Computed values

Compound & Space group & Theory & Result \\
\hline
AlGa₂Mg₂ & P4/mbm & DFT-r2SCAN & average partial charge on magnesium by Bader partitioning 1.55 e; average partial charge on gallium by Bader partitioning -1.86 e; average partial charge on aluminum by Bader partitioning 0.62 e \\
Li₃AlB₂O₆ & P-1 & DFT-r2SCAN & average partial charge on lithium by Bader partitioning 0.90 e; average partial charge on aluminum by Bader partitioning 2.57 e; average partial charge on boron by Bader partitioning 2.42 e; average partial charge on oxygen by Bader partitioning -1.68 e \\
NpRb₂Br₆ & P4/mnc & r2SCAN+U & average partial charge on rubidium by Bader partitioning 0.88 e; average partial charge on neptunium by Bader partitioning 2.16 e; average partial charge on bromine by Bader partitioning -0.65 e \\
NOCl & P2₁/c & r2SCAN+rVV10 & average partial charge on nitrogen by Bader partitioning 0.74 e; average partial charge on chlorine by Bader partitioning -0.38 e; average partial charge on oxygen by Bader partitioning -0.37 e \\
CmO(OH) & P2₁/m & DFT-r2SCAN & average QTAIM charge on Cm 2.12 e; average partial charge on oxygen by Bader partitioning -1.33 e; average partial charge on hydrogen by Bader partitioning 0.55 e \\
TcTlNaCl₆ & P-31c & r2SCAN+rVV10 & average partial charge on sodium by Bader partitioning 0.88 e; average partial charge on thallium by Bader partitioning 0.80 e; average partial charge on technetium by Bader partitioning 1.73 e; average partial charge on chlorine by Bader partitioning -0.57 e \\
FeTa₃N & Cmcm & DFT-r2SCAN & average partial charge on tantalum by Bader partitioning 1.05 e; average partial charge on iron by Bader partitioning -1.29 e; average partial charge on nitrogen by Bader partitioning -1.86 e \\
PtNi₂Ti & Cmcm & DFT-r2SCAN & average partial charge on titanium by Bader partitioning 1.56 e; average partial charge on nickel by Bader partitioning -0.21 e; average partial charge on platinum by Bader partitioning -1.14 e \\
K3US4 & P2/c & r2SCAN+rVV10 & average partial charge on potassium by Bader partitioning 0.81 e; average partial charge on uranium by Bader partitioning 2.19 e; average partial charge on sulfur by Bader partitioning -1.15 e \\
C₈H₅BrN₂S & P-1 & r2SCAN+rVV10 & average partial charge on carbon by Bader partitioning 0.22 e; average partial charge on hydrogen by Bader partitioning 0.08 e; average partial charge on nitrogen by Bader partitioning -1.27 e; average partial charge on sulfur by Bader partitioning 0.30 e; average partial charge on bromine by Bader partitioning 0.06 e \\
MgIn2VO6 & P1 & r2SCAN+U & average partial charge on magnesium by Bader partitioning 1.76 e; average partial charge on indium by Bader partitioning 1.96 e; average partial charge on vanadium by Bader partitioning 2.23 e; average partial charge on oxygen by Bader partitioning -1.32 e \\
Mg2ZrPt9 & P4/mmm & DFT-r2SCAN & average partial charge on magnesium by Bader partitioning 1.66 e; average partial charge on zirconium by Bader partitioning 1.95 e; average partial charge on platinum by Bader partitioning -0.59 e \\
Rh₇Hf₄Ge₆ & Im-3m & DFT-r2SCAN & average partial charge on hafnium by Bader partitioning 1.81 e; average partial charge on rhodium by Bader partitioning -0.84 e; average partial charge on germanium by Bader partitioning -0.22 e \\
PuRbCs₂O₅ & Immm & r2SCAN+U & average partial charge on cesium by Bader partitioning 0.85 e; average partial charge on rubidium by Bader partitioning 0.88 e; average partial charge on plutonium by Bader partitioning 2.72 e; average partial charge on oxygen by Bader partitioning -1.06 e \\
RhHfY & Imma & DFT-r2SCAN & average partial charge on yttrium by Bader partitioning 1.44 e; average partial charge on hafnium by Bader partitioning 0.61 e; average partial charge on rhodium by Bader partitioning -2.05 e \\
AlCr₆V₅ & Immm & DFT-r2SCAN & average partial charge on vanadium by Bader partitioning 0.44 e; average partial charge on chromium by Bader partitioning -0.42 e; average partial charge on aluminum by Bader partitioning 0.34 e \\
Rh₂SrSi & Pmmn & DFT-r2SCAN & average partial charge on strontium by Bader partitioning 1.30 e; average partial charge on rhodium by Bader partitioning -0.96 e; average partial charge on silicon by Bader partitioning 0.62 e \\
Na8As2Se & C2/m & r2SCAN+rVV10 & average partial charge on sodium by Bader partitioning 0.78 e; average partial charge on arsenic by Bader partitioning -2.28 e; average partial charge on selenium by Bader partitioning -1.72 e \\
RbCsSiSeS₂ & C2/m & r2SCAN+rVV10 & average partial charge on cesium by Bader partitioning 0.81 e; average partial charge on rubidium by Bader partitioning 0.83 e; average partial charge on silicon by Bader partitioning 2.56 e; average partial charge on selenium by Bader partitioning -1.33 e; average partial charge on sulfur by Bader partitioning -1.44 e \\
UCa₂Rb₃O₆ & C2/m & r2SCAN+U & average partial charge on rubidium by Bader partitioning 0.81 e; average partial charge on calcium by Bader partitioning 1.56 e; average partial charge on uranium by Bader partitioning 2.71 e; average partial charge on oxygen by Bader partitioning -1.38 e \\
Sc₂I₃ & C2/m & r2SCAN+rVV10 & average partial charge on scandium by Bader partitioning 1.03 e; average partial charge on iodine by Bader partitioning -0.69 e \\
Sn₄Pt₂Sr₃ & C2/m & DFT-r2SCAN & average partial charge on strontium by Bader partitioning 1.39 e; average partial charge on platinum by Bader partitioning -1.44 e; average partial charge on tin by Bader partitioning -0.32 e \\
Al₄NiCoY₂ & Amm2 & DFT-r2SCAN & average partial charge on yttrium by Bader partitioning 1.59 e; average partial charge on cobalt by Bader partitioning -3.38 e; average partial charge on nickel by Bader partitioning -3.12 e; average partial charge on aluminum by Bader partitioning 0.83 e \\
Cu3Ti4O12 & Im-3 & DFT-r2SCAN & average partial charge on copper by Bader partitioning 1.31 e; average partial charge on titanium by Bader partitioning 2.37 e; average partial charge on oxygen by Bader partitioning -1.12 e \\